Calculated properties

Crystal	Case	Theory	Remark	Energy relative to the polar form [meV per 5-atom cell]
monolayer Al2SeTe2 in the α-In2Se3 structure with atomic sequence Te–Al–Se–Al–Te from bottom to top	in a form with sixfold metals and the middle anion centred (AbCaB), on the polar form's lattice	LDA	not checked against measurements; the gap closes away from the polar form, so it's sensitive to the k-mesh	408.99
α-In2Se3-type AlInSe2Te monolayer, atomic planes Se/Al/Te/In/Se from bottom to top	the polar form is the one with its fourfold metal below, in a form that is polar, but stacked as AbBaC, on its own relaxed lattice	LDA	not checked against measurements; rough, as the gap is nearly or fully closed; the gap closes away from the polar form, so it's sensitive to the k-mesh; the polar form is unstable	-14.84
an α-In2Se3-type monolayer of Ga2SSe2 (S-Ga-Se-Ga-Se from the bottom)	the polar form is the one with its fourfold metal below, in a form with sixfold metals and the middle anion centred (AbCaB), on the polar form's lattice	GGA-PBEsol	not checked against measurements	293.32
single-layer In2Te3 with an α-In2Se3-type structure	in a form that is polar, but stacked as AbBaC, on the polar form's lattice	r²SCAN	not checked against measurements	9.73
α-In2Se3-type AlGaSe2Te monolayer, atomic planes Se/Al/Te/Ga/Se from bottom to top	the polar form is the one with its fourfold metal below, in a form with sixfold metals and the middle anion off-centre, on the polar form's lattice	LDA	not checked against measurements; rough, as the gap is nearly or fully closed; the gap closes away from the polar form, so it's sensitive to the k-mesh; the polar form is unstable	-233.36
monolayer Al2SSe2 in the α-In2Se3 structure with atomic sequence Se–Al–S–Al–Se from bottom to top	in a form that is polar, but stacked as AbBaC, on its own relaxed lattice	LDA	not checked against measurements	9.70
α-In2Se3-type GaInSSe2 monolayer, atomic planes Se/Ga/S/In/Se from bottom to top	the polar form is the one with its fourfold metal below, in a form with the polarity reversed, on its own relaxed lattice	r²SCAN	not checked against measurements	597.39